| Compound | Symmetry | System | Method | Remark | Result |
|---|---|---|---|---|---|
| BaS4Ti | #15 | - | AM05 | doubtful: it includes the strain energy of another functional's geometry | formation energy per atom -1.27 eV atom⁻¹ |
| C4CrMo2W | #25 | Pmm2-type order, 22% pairs of dissimilar atoms | SevenNet-l3i5 (machine-learned potential) | - | cell volume per atom 10.1 Å^3/atom |
| CCoSc | #131 | FM | r2SCAN-L | - | mean density of states in a window of roughly ±0.4 eV centred on EF 0.554 states/eV per atom; degree of spin polarisation around EF -17.65 % |
| BCHf6Si2 | #12 | - | r2SCAN | - | average Hf-site bond length (2 nearest neighbors) 2.307 angstrom |
| AgCuFe2Pt6 | #8 | - | PET-OMat-S (machine-learned potential) | without LO-TO splitting | top zone-centre optical mode 244 cm⁻¹ |
| NbO7Y3 | #62 | - | MACE-MPA-0+D3(BJ) (machine-learned potential) | - | formation energy per atom -3.51 eV atom⁻¹ |
| Al8Pd3Pt3 | #10 | - | PET-OMat-S (machine-learned potential) | - | cell volume per atom 16.6 Å^3/atom |
| KMgSbBr2Cl4 | C2 | - | HSE06 | - | theoretical E_gap 4.05 eV |
| Sc2S2Se | R-3m | - | r2SCAN+D3(BJ) | - | electron band mass 0.82 m₀ |
| Nb2W9 | #12 | - | PET-OMAD-S (machine-learned potential) | - | formation energy per atom -0.03 eV atom⁻¹ |
| Al2Co3Cu3 | #38 | biaxially strained by +1.5% in the (001) plane | EAM (force field) | - | cell volume per atom 12.8 Å^3/atom |
| Ti3InN | Pm-3m | - | WC | - | cell volume per atom 14.4 Å^3/atom |
| Au4Hf | #87 | - | WC | - | theoretical E_gap 0.00 eV |
| Co2Fe4NiPd | #38 | - | r2SCAN | doubtful: it relaxed to a cell whose proportions differ from the given one's by over 8% | cell volume per atom 12.1 Å^3/atom |
| Bi2S2Te | #160 | - | r2SCAN+D3(BJ) | - | cell volume per atom 28.7 Å^3/atom |
| CoInRuV | #99 | - | mBEEF | - | net magnetic moment μ 0.30 μB/atom |